First-principles data

When CsH3Cd2S2O10 (space group No. 12) is calculated with DFT (PBEsol) (remark: without LO-TO splitting), the highest-frequency Γ mode without LO–TO splitting is 3528 cm⁻¹.

When Mg4Sn3S7 (space group No. 44) is calculated with r2SCAN meta-GGA, the computed smallest direct gap is 0.854 eV.

When ThRhAs (space group No. 215) is calculated with r2SCAN meta-GGA, the electronic density of states near the Fermi level (within about 0.4 eV) is 0.838 states/eV per atom and the energy per atom referenced to the F-43m atomic arrangement is 651.0 meV per atom.

We ran PBEsol+D3(BJ) on Zn4P2BrCl (space group I-4) and found that its computed VBM–CBM gap is 1.74 eV.

When Cd2MgS3 (space group No. 9) is calculated with PET-OMat-S (machine-learned potential), the volume is 25.1 A^3/atom.

When gamma-molybdenum monocarbide (space group No. 187) ((0001)-plane biaxial strain: -0.75%) is calculated with DFT-LDA, the volume is 9.9 A^3/atom.

When stannite Ag2ZnSiSe4 ((001)-plane biaxial strain: -1%) is calculated with HSE06 hybrid DFT, the computed smallest direct gap is 1.543 eV, the E(ε) − E(0) is 1.012 meV per atom and the mean in-plane stress σ∥ (positive = tensile) is -0.640 GPa.

We ran HSE06+D3 on InSH (space group No. 6) ([001] axis strained uniaxially by +2%) and found that its volume is 22.9 A^3/atom.

When BaTiTe3 (space group No. 156) is calculated with r2SCAN meta-GGA, the heat of formation is -1.01 eV atom⁻¹.

We ran HSE06 hybrid DFT on In3GaPAs3 (space group No. 8) ((001)-plane biaxial strain: -1%) and found that its computed VBM–CBM gap is 0.68 eV.

We ran MACE-MPA-0 (machine-learned potential) on RhNiAgTi3 (space group No. 38) (remark: without LO-TO splitting) and found that its highest-frequency Γ mode without LO–TO splitting is 248 cm⁻¹.

When TaRuCu3Pt (space group No. 9) is calculated with BLYP (remark: doubtful: it includes the strain energy of another functional's geometry), the energy per atom referenced to the R3m atomic arrangement is -9.598 meV per atom.